When a free-standing (011) film of 8 cation layers cut from monoclinic (P21/c) HfO2 (with 3 HCl taken up on each face per 37 Å² cell) is calculated with r²SCAN+rVV10 (remark: the same calculation in HSE06 missed its lab check; some molecules are loosely bound and turn easily; sensitive to the arrangement of H; the k-mesh can miss a band edge), the ionisation energy (from the bulk band edge, mean of both faces) is 8.77 eV.
When a surface Ru atom (bonded to H and 9 Ru, and to C of the adsorbate; level with the adsorbate-free surface's top heavy atom; one of 4 alike) beside intact adsorbed RuCp2 on bare Ru(0001) (coverage 0.99 per nm²) is calculated with r²SCAN ΔSCF on r²SCAN+rVV10 geometries (remark: its lab check passed, but had no case like this; partly dissociated, with a bond stretched by over 18%; at best metastable, as a reacted form is lower), the core-level Ru 3d5/2 binding energy (from the Fermi level, calibrated to one measured line) is 279.75 eV, the core-level Ru 3d5/2 binding-energy shift (relative to the substrate's own line) is -0.24 eV, the initial-state part of the Ru 3d5/2 shift (relative to the substrate's own line) is -0.28 eV and the final-state (screening) part of the Ru 3d5/2 shift (relative to the substrate's own line) is 0.04 eV.
We ran HSE06 on r²SCAN geometries on an O atom (bonded to 1 In, 1 Ga and 1 Zn; 3.34 Å from the defect) at interstitial H (charge -1; as H on metal; nearest metals Zn at 1.8 Å, In at 2.0 Å, In at 2.4 Å, Ga at 2.7 Å and Ga at 2.7 Å) in a-InGaZnO4 obtained at a quenching rate of 3 K ps⁻¹ (remark: such values missed their lab check; a learned potential made the glass; usually not the lowest form at this charge) and found that its quadrupole coupling C_Q of ¹⁷O is 4.91 MHz.
When Ti-substituted HfO2 with the tetragonal P42/nmc structure and an Ti cation fraction of 6.25% (fully relaxed Hf30Ti2O64 supercell, one special quasi-random structure) is calculated with r²SCAN+rVV10 (remark: the tetragonal cell is distorted, and is tetragonal only on average; the cell is held, and may deform if free), the mean Born effective charge of Ti is 5.04 e, the mean Born effective charge of Hf is 5.27 e and the mean Born effective charge of O is -2.63 e.
When an O atom (in ClMoO2; bonded to Mo, and to Si of the surface) of the adsorbed product of the step MoO2Cl2 → MoO2Cl* + Cl* on bare Si(100), with buckled dimers (p(2×2)) (coverage 0.85 per nm²) is calculated with r²SCAN ΔSCF on r²SCAN+rVV10 geometries (remark: not checked against measurements; the product may have lower forms), the initial-state part of the O 1s shift (relative to O bonded to Mo in gaseous MoO2Cl2) is -0.73 eV.
When the aqueous cleavage of the Ga-P bond of Ga(OH)2(H2O)-PH2 (a cluster model of GaP) by H3PO4 (3 further explicit waters, etchant at 1 mol/L, a path on which the metal first binds the new group) is calculated with PBE0-D3(BJ)/SMD//B3LYP-D4 (remark: this method missed its lab check; the metal has fewer neighbors than in many solids, so may react far more easily than its film; the metal may hold too few waters; ωB97M-V's barriers on metals are below measured ones), the Gibbs energy barrier at 25 °C (largest rise from the reactants or any minimum reached first) is 60.1 kJ/mol and the log10 of the Eyring rate per bond in s⁻¹ (25 °C, 1 mol/L of etchant) is 2.3.
We ran rev-vdW-DF2//r²SCAN+rVV10 on S-covered RuAl(110) at a coverage of 4.0 S atoms/nm², starting from the clean surface (surface unit cell of 1.00 nm²) (remark: r2SCAN+rVV10 missed its lab check on level shifts; r2SCAN+rVV10's magnetism here may be an artefact) and found that its work function is 5.24 eV and its change in work function from the unmodified surface is 0.31 eV.
When the reaction O-HfCl3* + MeOH → O-HfCl2(OMe)* + HCl (co-reactant's ligand exchange; following O-H* + HfCl4 → O-HfCl3* + HCl; the grafted Hf is bonded to one O and one OH of the surface) on α-cristobalite SiO2(101) terminated by 4.9 non-geminal single silanol groups per nm² (surface cell area 1.63 nm²) is calculated with RPBE//r²SCAN+rVV10 (remark: r2SCAN+rVV10 missed its lab check on barriers), the activation barrier (from the adsorbed state) is 0.89 eV, the transition-state energy (relative to the separated reactants) is 0.44 eV, the reverse barrier (from the adsorbed products) is 0.22 eV and the overall barrier (largest rise from any state to a later one, desorption included) is 0.89 eV.
We ran LAK on r²SCAN geometries on a Zn atom (bonded to 4 O; 3.82 Å from the defect) at an O vacancy (charge 0; the missing O was bonded to 2 In and 2 Zn; nearest metals Zn at 2.1 Å, In at 2.3 Å, Zn at 2.3 Å, In at 2.5 Å and Zn at 2.9 Å) in a-In–Ga–Zn–O with cation ratio In:Ga:Zn = 5:1:6 (remark: such values missed their lab check; a learned potential made the glass; it may ionize in a larger cell) and found that its quadrupole coupling C_Q of ⁶⁷Zn is 20.6 MHz.
When an aluminum substitutional on gallium neighboring a gallium vacancy in hexagonal GaN (charge -2, spin 1/2, about C1 symmetry, nucleus: N with 3 Ga at 1.92 to 1.93 Å, with the most spin) is calculated with PBEsol on HSE06 geometries, the isotropic ¹⁴N hyperfine coupling a is 23.3 MHz, the axial ¹⁴N hyperfine coupling b (A∥ = a + 2b) is 27.5 MHz, the quadrupole coupling eQVzz/h of ¹⁴N is 2.01 MHz and the net spin on the atom (in its Voronoi cell) is 0.605 electrons.
We ran DFT (r2SCAN) on Mn at the coincidence interface of Rh(111) with Si-terminated 3C-SiC(111) (one solute atom per 0.75 nm², matched at 4:3 surface cells, rotated by 30°, SiC strained by 0.7% and 0.7%) (remark: not checked against measurements; an idealized interface, with no sites tried inside the SiC) and found that its segregation energy from a substitutional site in bulk Rh (negative if bound) (most stable site) is -0.18 eV.
When a rhodium substitutional on magnesium in cubic magnesium oxide MgO (No. 225) (q = +1, n_def = 1 × 10²⁰ cm⁻³, no scattering by free carriers) is calculated with r²SCAN + T-matrix and Boltzmann transport (remark: this method missed its lab check on dopants that give free carriers; the defect's scattering is probably a little low), the reduction of the lattice thermal conductivity at 300 K is 22 % and the added thermal resistivity at 300 K is 5.4 m K/kW.
We ran ωB97M-V/C-PCM//B3LYP-D4 on the reaction of the F⁻ anion with GeHF2–SiH3 (model compound for SiGe) that cleaves the Ge–Si linkage in water (3 additional explicit water molecules, 1 M etchant, associative mechanism) (remark: this method missed its lab check; no saddle was found, so a constrained structure stands in for it; in ωB97M-V/SMD it lies below a neighboring minimum, so is no barrier from that side) and found that its Gibbs energy of the first transition state relative to the separated reactants (Ge-F forms, 25 °C) is 39.1 kJ/mol.
When Ge-doped ZnO (P63mc, 2.78% of Zn sites substituted, 1.2×10²¹ cm⁻³) (periodic charge-neutral doping, pristine r2SCAN lattice constants, SOC not included) is calculated with HSE06 on r²SCAN geometries (remark: this method missed its lab check; the Fermi level is uncertain), the Fermi level above the valence band edge is 3.903 eV and the rise of the absorption edge is 1.613 eV.
We ran HISS on O_i defect in amorphous In-Ga-Zn oxide, cation ratio In:Ga:Zn = 2:1:3 (at a site where it rests at charge 0 as a peroxide ion, with O bonded to Zn at 1.90 Å, Zn at 2.05 Å, and O bonded to Zn at 2.08 Å, Zn at 2.12 Å, In at 2.14 Å) (remark: a learned potential made the glass; not checked against measurements, and a related check on crystals missed; one site in one model) and found that its transition level below conduction band (0/-2) is 1.41 eV and its transition level above valence band (0/-2) is 1.76 eV.
We ran RPBE ΔSCF on r²SCAN+rVV10 geometries on an I atom (bonded to Hf, and to Ir of the surface; one of 3 alike) of intact adsorbed HfI4 on adsorbate-free Ir(111) (areal coverage of 0.98 per square nanometer) (remark: its lab check passed, but had no case like this; partly dissociated, with a bond stretched by over 18%; at best metastable, as a reacted form is lower) and found that its core-level I 3d5/2 binding energy (from the Fermi level, calibrated to one measured line) is 619.62 eV.